## Hf6Bi2As (No. 189)
optB88-vdW results
remark: doubtful: it includes the strain energy of another functional's geometry
formation enthalpy: -0.30 eV/atom

## ScPd5As (P4/mmm)
HSE results
stiffness matrix element C33: 236.5 GPa
stiffness matrix element C44: 65.68 GPa
isotropic Poisson ratio (VRH): 0.334
longitudinal wave speed c_L in a polycrystal: 4.941 km s⁻¹
isotropic aggregate V_S: 2.467 km s⁻¹
θ_D from elastic constants: 327.4 K